Calculated properties

With ωB97X-D3(BJ), we obtain for gaseous SiH(OMe)⁺ (doublet, cation of: hydrido(methoxo)silicon) a Hirshfeld charge on the Si atom of 0.82 e, a Hirshfeld charge on the lone H on the central Si of 0.05 e, a Hirshfeld charge on the methoxo ligand of 0.13 e, a Hirshfeld spin population on the Si atom of 0.70, a Hirshfeld spin population on the lone H on the central Si of 0.17 and a Hirshfeld spin population on the methoxo ligand of 0.13.
Calculations on gaseous SiBr2I2⁺ (doublet, rearranged, cation of: dibromodiiodosilane) with ωB97X-D3(BJ) yield a Hirshfeld charge on the Si atom of 0.26 e, a Hirshfeld charge on each Br atom of 0.07 e, a Hirshfeld charge on each I atom of 0.30 e, a Hirshfeld spin population on the Si atom of 0.01, a Hirshfeld spin population on each Br atom of 0.00 and a Hirshfeld spin population on each I atom of 0.50.
With ωB97X-D3(BJ), we obtain for gaseous SiH3(OCH2CF3)⁺ (doublet, in loosely held pieces, cation of: (2,2,2-trifluoroethoxy)silane) a Hirshfeld charge on the Si atom of 0.53 e and a Hirshfeld spin population on the Si atom of 0.04.
With ωB97X-D3(BJ), we obtain for gaseous SiCl(NH2)3⁻ (doublet, in loosely held pieces, anion of: triaminochlorosilane) (remark: the ion is at best metastable) a Hirshfeld charge on the Si atom of 0.26 e, a Hirshfeld charge on the Cl atom of -0.73 e, a Hirshfeld spin population on the Si atom of 0.67 and a Hirshfeld spin population on the Cl atom of 0.00.
Calculations on gaseous Si(nPr)(OMe)3⁺ (doublet, cation of: trimethoxy(propyl)silane) with ωB97X-D3(BJ) yield a Hirshfeld charge on the Si atom of 0.63 e, a Hirshfeld charge on the propyl ligand of 0.39 e, a Hirshfeld charge on each methoxo ligand of -0.01 e, a Hirshfeld spin population on the Si atom of 0.14, a Hirshfeld spin population on the propyl ligand of 0.67 and a Hirshfeld spin population on each methoxo ligand of 0.05.
Calculations on gaseous Si(NHtBu)⁺ (singlet, cation of: (tert-butylamido)silicon) with ωB97X-D3(BJ) yield a Hirshfeld charge on the Si atom of 0.65 e and a Hirshfeld charge on the tert-butylamido ligand of 0.35 e.
Calculations on gaseous SiMe2(NMe2)⁻ (singlet, anion of: (dimethylamido)dimethylsilicon) with ωB97X-D3(BJ) yield a Hirshfeld charge on the Si atom of -0.10 e, a Hirshfeld charge on each methyl ligand of -0.27 e and a Hirshfeld charge on the dimethylamido ligand of -0.36 e.
With ωB97X-D3(BJ), we obtain for gaseous SiHClI2⁺ (doublet, rearranged, cation of: chlorodiiodosilane) a Hirshfeld charge on the Si atom of 0.35 e, a Hirshfeld charge on the H atom of 0.00 e, a Hirshfeld charge on the Cl atom of 0.03 e, a Hirshfeld charge on each I atom of 0.31 e, a Hirshfeld spin population on the Si atom of 0.01 and a Hirshfeld spin population on the H atom of 0.00.
Calculations on gaseous SiF2(NMe2)⁻ (singlet, anion of: (dimethylamido)difluorosilicon) with ωB97X-D3(BJ) yield a Hirshfeld charge on the Si atom of -0.03 e, a Hirshfeld charge on each F atom of -0.31 e and a Hirshfeld charge on the dimethylamido ligand of -0.36 e.
With ωB97X-D3(BJ), we obtain for gaseous SiCl2(NHtBu)⁺ (singlet, cation of: (tert-butylamido)dichlorosilicon) a Hirshfeld charge on the Si atom of 0.61 e, a Hirshfeld charge on each Cl atom of 0.07 e and a Hirshfeld charge on the tert-butylamido ligand of 0.23 e.
Calculations on gaseous Si(CH2Ph)F3⁻ (doublet, anion of: (benzyl)trifluorosilane) with ωB97X-D3(BJ) (remark: the ion is at best metastable) yield a Hirshfeld charge on the Si atom of 0.24 e, a Hirshfeld charge on the benzyl ligand of -0.40 e, a least positive Hirshfeld charge on one F atom of -0.31 e, a most positive Hirshfeld charge on one F atom of -0.27 e, a Hirshfeld spin population on the Si atom of 0.59 and a Hirshfeld spin population on the benzyl ligand of 0.27.
With ωB97X-D3(BJ), we obtain for gaseous SiPh(OMe)3⁺ (doublet, cation of: trimethoxy(phenyl)silane) a Hirshfeld charge on the Si atom of 0.54 e, a Hirshfeld charge on the phenyl ligand of 0.69 e, a Hirshfeld charge on each methoxo ligand of -0.08 e, a Hirshfeld spin population on the Si atom of 0.02, a Hirshfeld spin population on the phenyl ligand of 0.93 and a Hirshfeld spin population on each methoxo ligand of 0.01.